Calculated properties

At the scalar-relativistic r2SCAN level, a free pair of neutral hydrogen and sodium atoms (putative electronic ground state) shows an energy of the HOMO with the atoms 1.2 Å apart of -4.47 eV, an energy of the HOMO with the atoms 1.3 Å apart of -4.47 eV and an energy of the HOMO with the atoms 1.4 Å apart of -4.46 eV. According to dielectric-dependent range-separated hybrid r2SCAN, As_Sn defect in a free-standing 1T-SnS₂ monolayer (remark: the defect holds the carrier little better than the perfect sheet does; such values missed their lab check) has a (2+/+) CTL above the VBM of -0.15 eV, a (2+/+) CTL below the CBM of 3.73 eV and a (+2/+1) charge transition level relative to the vacuum level of -8.17 eV. At the r2SCAN+rVV10//rev-vdW-DF2 level, Rh–ring bond cleavage in adsorbed Rh(cyclo[CH₂CH₂CHCHCH₂CHCHCH]) on Rh(111), giving Rh* and cyclo[CH₂CH₂CHCHCH₂CHCHCH]* (remark: the same calculation in rev-vdW-DF2 missed its lab check; a much lower path may exist; DFT didn't follow the whole path; the slab's lower magnetic state isn't used) shows an activation barrier relative to the adsorbed reactant of 1.01 eV. At the optB88-vdW//rev-vdW-DF2 level, an adlayer of NH on Co/Si-terminated CoSi2(110) (1.21 nm² cell) (remark: not checked against measurements; the surface itself rearranges; at best metastable in rev-vdW-DF2) shows an adlayer formation energy per adsorbate at 12.4/nm², with gaseous NH₃ and H₂ as reference states of -0.33 eV. At the HSE06 level, interstitial Ti in zinc-blende InP (F-43m) (remark: a lower state may be missing; a charge may not be stable; a further charge may be stable; this method missed its lab check) shows a maximum stable charge state, q_max of 4 e. According to r²SCAN, a Ga atom (bonded to 4 O at 1.81 to 1.89 Å) in indium gallium oxide (amorphous, 1 In per 1 Ga) (defect-free, melt-quenched sample 3) (remark: such values missed their lab check; a learned potential made the glass) has a C_Q (e²qQ/h) of ⁷¹Ga of -21.3 MHz and an electric field gradient asymmetry parameter of 0.40. At the r2SCAN-D4//ωB97X-D3(BJ) level, gaseous NiCl (name: nickel monochloride) (remark: not checked against measurements; the double hybrid and the other functionals disagree; a ground state's spin is unsure; an electronic state is unsure; not a one-electron transition, so may not be a spectrum's first strong band) shows a vertical detachment energy (VDE) of the anion of 1.82 eV. At the LDA level, Ti-doped monoclinic Hf₀.₅Zr₀.₅O₂ (P21/c) with 6.25% of cation sites substituted (coherent with the (001) plane of the polar phase at -2% biaxial strain, in its own most stable orientation, one SQS supercell (Hf₁₅Zr₁₅Ti₂O₆₄)) (remark: not checked against measurements) shows a tr(ε^S)/3 (static, relative) of 18.6, a static κ normal to the film at fixed strain, long axis out-of-plane, 2-fold axis in-plane of 15.5, a tr(ε∞)/3 of 5.32, a smallest principal component of the clamped static dielectric tensor of 15.2, a median principal value of the static relative permittivity tensor, constant strain of 19.7 and a maximum principal value of the clamped static dielectric tensor (constant strain) of 21.0.